Calculated properties

Calculations on the P21/c phase of HfO2 (coherent with the (001) plane of the polar phase at 0% biaxial strain, in its own most stable orientation) with DFT-LDA (remark: not checked against measurements) yield a shortest edge of the pseudocubic cell of 4.977 Å, a middle edge of the pseudocubic cell of 5.182 Å and a longest edge of the pseudocubic cell of 5.205 Å.